Computed values

According to DFT-HSE06, monoclinic Pd2HfSe6 in No. 12 (-1% biaxial strain in the (010) plane) (remark: doubtful) has a calculated band gap of 0.2 eV. At the r2SCAN+D3(BJ) level, Ne in Fm-3m (remark: doubtful: two programs disagree under rVV10) shows a hole effective mass (harmonic mean over directions) of 5.437 m0.